Calculations on GeAs4Te7 (P-3m1) with vdW-DF-cx yield a magnetic moment per atom of 0.00 μB/atom.
Calculations on Ca2NbO4 (Pbam, orthorhombic) with r²SCAN with the gap of HSE06, with independent particles yield a largest principal static electronic refractive index n(0) of 2.10 and a WDD single-effective-oscillator energy E_o of 6.1 eV.
Calculations on Ba3W2O9 (C2/c) (gap: HSE06, wavelength: 589, thickness: 500) with an independent-particle absorption spectrum (r²SCAN, shifted to HSE06's gap) yield a calculated absorption onset relative to the band gap of 0.11 eV, an index of refraction at 589 nm of 2.16 and a birefringence Δn at 589 nm of 0.106.
With r²SCAN+rVV10, we obtain for RbTlTiO3 (Pnma) a formation energy of -2.35 eV per atom.
With a thermal average over PBEsol's bands (fitted to HSE06's), we obtain for KNdO2 (R-3m, rhombohedral) a HSE06 conductivity effective mass of electrons of 0.702 m_0.
With DFT (r2SCAN), we obtain for TaNbC2 (R-3m) a magnetic moment per atom of 0.00 μB/atom.
Calculations on inverse Heusler CoFe2Ga(111) with DFT (r2SCAN) yield a surface energy γ of 2.19 J m-2.
With DFT (r2SCAN), we obtain for Au3La3Sb4 (I-43d, cubic) a λ (r2SCAN, 0.1 holes/atom) of 0.84, an ω_log (r2SCAN, 0.1 holes/atom) of 10.2 meV, a T_c (anisotropic, r2SCAN, 0.1 holes/atom) of 6.1 K and a r2SCAN T_c for p-type doping of 0.1 holes per atom of 6.1 K.
With r²SCAN, at 300 K with vibrations, we obtain for antiperovskite CLa3Pb a V(300 K) from r2SCAN with phonon contributions of 28.98 Å3/atom.
With DFT (r2SCAN), we obtain for gahnite (Al2O4Zn) a maximum directional lattice thermal conductivity at 300 K from the Boltzmann transport equation with r2SCAN of 29.18 W/(m·K) and a lattice thermal conductivity enhancement on isotopic purification at 300 K (r2SCAN) of 3.08 %.
Calculations on SrLaIr (P21/m) with DFT (r2SCAN) yield an atomic volume of 32.1 Å3/atom.
With r²SCAN+rVV10, we obtain for Ga4STe3 (P63mc, hexagonal) a K_0 of 28 GPa.
With hybrid DFT (HSE06), we obtain for Al2CS (P-3m1, trigonal) a calculated energy band gap of 3.36 eV.
With DFT (r2SCAN), we obtain for the (10-10) surface of ZnAl2 (P-3m1) an electron work function of 4.27 eV.
Calculations on AuHf(212) (P4/mmm, tetragonal) with DFT (r2SCAN) yield an electron work function of 3.83 eV.
Calculations on Ti4NbC4 (C2/m) with phonons alone in r²SCAN, at 300 K yield a r2SCAN electron mean free path at 300 K of 10.3 nm.